Calculated properties

## Ba3InSe4Br (space group I4/mcm), Br on Se's site
DD-RSH-CAM results
(+/-) thermodynamic transition level above the valence band edge: 2.84 eV
(+/-) thermodynamic transition level below the conduction band edge: 0.89 eV